{"compound": "Ti₃NiRh₂Ga₃", "space_group": "P6̄2m, hexagonal", "method": "r2SCAN", "abs(CQ) for Ga [MHz]": 22.9, "frequency of the uppermost Ga NQR line [MHz]": 11.7}
{"compound": "HfV₆Ge₆", "space_group": "P6/mmm, hexagonal", "method": "r2SCAN", "abs(CQ) for V [MHz]": 7.86, "frequency of the uppermost V NQR line [MHz]": 1.60}
{"compound": "BaSr₂IrO₅", "space_group": "Immm, orthorhombic", "method": "r2SCAN", "abs(CQ) for Sr [MHz]": 28.6, "frequency of the uppermost Sr NQR line [MHz]": 4.61}
{"compound": "CoHf₃S₆", "space_group": "R3̄, rhombohedral", "method": "r2SCAN", "abs(CQ) for S [MHz]": 4.86, "frequency of the uppermost S NQR line [MHz]": 2.49}
{"compound": "HfTiNbPd", "space_group": "P4mm, tetragonal", "method": "r2SCAN", "abs(CQ) for Ti [MHz]": 9.83, "frequency of the uppermost Ti NQR line [MHz]": 2.11, "principal EFG component Vzz at the Nb site [×10²¹ V/m²]": 9.19, "electric field gradient asymmetry η at the niobium nucleus": 0.00, "abs(CQ) for Nb [MHz]": 71.1, "frequency of the uppermost Nb NQR line [MHz]": 11.9}
{"compound": "Pt₂NbGa", "space_group": "P6₃/mmc, hexagonal", "method": "r2SCAN", "abs(CQ) for Ga [MHz]": 48.7, "frequency of the uppermost Ga NQR line [MHz]": 24.4}
{"compound": "CuScS₂", "space_group": "C2/m, monoclinic", "method": "r2SCAN", "abs(CQ) for Sc [MHz]": 1.86, "frequency of the uppermost Sc NQR line [MHz]": 0.392}
{"compound": "NaLiAg₂Cl₆", "space_group": "C2/c, monoclinic", "method": "r2SCAN+rVV10", "abs(CQ) for Li [MHz]": 0.074, "frequency of the uppermost Li NQR line [MHz]": 0.038, "principal EFG component Vzz at the Ag site [×10²¹ V/m²]": 10.3, "electric field gradient asymmetry η at the silver nucleus": 0.02}
{"compound": "CaPtGe", "space_group": "Pnma, orthorhombic", "method": "r2SCAN", "abs(CQ) for Ge [MHz]": 40.8, "frequency of the uppermost Ge NQR line [MHz]": 6.80}
{"compound": "La₂V₂N₅", "space_group": "C2/m, monoclinic", "method": "r2SCAN", "abs(CQ) for V [MHz]": 4.33, "frequency of the uppermost V NQR line [MHz]": 0.905}
{"compound": "NbCoRu₂", "space_group": "P4/mmm, tetragonal", "method": "r2SCAN", "abs(CQ) for Co [MHz]": 33.1, "frequency of the uppermost Co NQR line [MHz]": 7.06, "principal EFG component Vzz at the Ru site [×10²¹ V/m²]": 2.51, "electric field gradient asymmetry η at the ruthenium nucleus": 0.47, "abs(CQ) for Ru [MHz]": 27.9, "frequency of the uppermost Ru NQR line [MHz]": 8.05}
{"compound": "ScTiSbO₆", "space_group": "P3̄1c, trigonal", "method": "r2SCAN", "abs(CQ) for Ti [MHz]": 11.9, "frequency of the uppermost Ti NQR line [MHz]": 2.55, "principal EFG component Vzz at the Sb site [×10²¹ V/m²]": 3.39, "electric field gradient asymmetry η at the antimony nucleus": 0.00, "abs(CQ) for Sb [MHz]": 44.5, "frequency of the uppermost Sb NQR line [MHz]": 13.3}